Calculated properties

Within PBEsol on HSE06 geometries, As replacing Si paired with Ti replacing Si (AsSi–TiSi) in 4H-carborundum [P6_3mc] (4H polytype, charge 0, spin 1/2, on the hexagonal site of Si and the quasi-cubic site of Si, about Cs symmetry, nucleus: Si with 4 C at 1.85 to 1.91 Å, 2.96 Å from the atom with the most spin, mean of 2 alike) is found to have a Voronoi atomic spin population ρ of 0.014 electrons. La replacing Hf paired with Lu replacing Hf (LaHf–LuHf) in monoclinic hafnium dioxide (charge -1, spin 1/2, about C1 symmetry, nucleus: Hf with 7 O at 2.03 to 2.30 Å, 3.97 Å from the atom with the most spin) was studied in r2SCAN on HSE06 geometries (remark: this charge is never the stable one), where its Voronoi atomic spin population ρ equals 0.005 electrons.